First-principles data

Formula & System & Theory & Remark & Highest filled level relative to the wurtzite phase's (aligned at the anions) [eV] & Lowest empty level relative to the wurtzite phase's (aligned at the anions) [eV] \\
\hline
zinc-blende Al$_{0.67}$Sc$_{0.33}$N co-doped with 2.08% Si on the cation sublattice and 2.08% C on the anion sublattice & zero pressure, one Al$_{31}$Sc$_{16}$SiCN$_{47}$ SQS & HSE06 on r2SCAN+rVV10 geometries & not checked against measurements & -0.15 & -0.58 \\
cubic rocksalt (B1) AlN with zinc and tin substituting 12.5% and 12.5% of the cations, respectively & zero pressure, one Al$_{36}$Zn$_6$Sn$_6$N$_{48}$ SQS & HSE06 on r2SCAN+rVV10 geometries & not checked against measurements & 0.03 & 1.16 \\
rock salt AlN with Sr on 4.17% of the cation sites and Hf on 4.17% of the cation sites & stress-free, one quasi-random Al44Sr2Hf2N48 cell & HSE06 on r2SCAN+rVV10 geometries & not checked against measurements & 0.37 & -0.07 \\
layered hexagonal (held flat) AlN with In on 12.5% of the cation sites and Gd on 12.5% of the cation sites & stress-free, one quasi-random Al36In6Gd6N48 cell & HSE06 on r2SCAN+rVV10 geometries & not checked against measurements; 4f levels left out & 0.97 & 0.17 \\
cubic rocksalt (B1) AlN with lithium and titanium substituting 2.08% and 4.17% of the cations, respectively & zero pressure, one Al$_{45}$Ti$_2$LiN$_{48}$ SQS & HSE06 on r2SCAN+rVV10 geometries & not checked against measurements & 0.17 & -1.17 \\
layered hexagonal phase of Al$_{0.75}$Sc$_{0.25}$N containing magnesium at 4.17% and hafnium at 4.17% of the cation sites, constrained to stay flat & zero pressure, one Al$_{32}$Sc$_{12}$Hf$_2$Mg$_2$N$_{48}$ SQS & HSE06 on r2SCAN+rVV10 geometries & not checked against measurements & 1.11 & -0.29 \\
layered hexagonal phase of AlN containing gallium at 4.17% and gadolinium at 4.17% of the cation sites, constrained to stay flat & zero pressure, one Al$_{44}$Ga$_2$Gd$_2$N$_{48}$ SQS & HSE06 on r2SCAN+rVV10 geometries & not checked against measurements; 4f levels left out & 1.13 & 0.17 \\
layered hexagonal phase of GaN containing magnesium at 25% and molybdenum at 8.33% of the cation sites, constrained to stay flat & zero pressure, one Ga$_{32}$Mg$_{12}$Mo$_4$N$_{48}$ SQS & HSE06 on r2SCAN+rVV10 geometries & not checked against measurements; an electronic state is unsure & 0.17 & -0.43 \\
sphalerite-type Al$_{0.67}$Sc$_{0.33}$N with Zn and Hf occupying 2.08% and 2.08% of the cation sublattice, respectively & zero pressure, one Al$_{30}$Sc$_{16}$HfZnN$_{48}$ SQS & HSE06 on r2SCAN+rVV10 geometries & not checked against measurements & 0.01 & -0.84 \\
layered hexagonal AlN (constrained planar) with 16.7% of the cations replaced by Y in complete columns along the c axis & unstrained Al$_{40}$Y$_8$N$_{48}$ supercell & HSE06 on r2SCAN+rVV10 geometries & not checked against measurements & 1.39 & -0.41 \\
Al$_{0.75}$Sc$_{0.25}$N with 2.08% of anion sites occupied by P, in the layered hexagonal form held flat & zero pressure, one Al$_{36}$Sc$_{12}$PN$_{47}$ SQS & HSE06 on r2SCAN+rVV10 geometries & not checked against measurements & 1.15 & -0.23 \\
layered hexagonal phase of AlN containing strontium at 8.33% and zirconium at 8.33% of the cation sites, constrained to stay flat & zero pressure, one Al$_{40}$Sr$_4$Zr$_4$N$_{48}$ SQS & HSE06 on r2SCAN+rVV10 geometries & not checked against measurements & 0.49 & 0.18 \\
layered hexagonal (held flat) Al0.75Sc0.25N with Zn on 4.17% of the cation sites and Si on 4.17% of the cation sites & stress-free, one quasi-random Al32Sc12Si2Zn2N48 cell & HSE06 on r2SCAN+rVV10 geometries & not checked against measurements & 0.88 & -0.17 \\
rock-salt ZnO doped with 8.33 at.% Co (cation basis) & zero pressure, one Zn$_{44}$Co$_4$O$_{48}$ SQS & HSE06 on r2SCAN+rVV10 geometries & not checked against measurements & -0.24 & 0.29 \\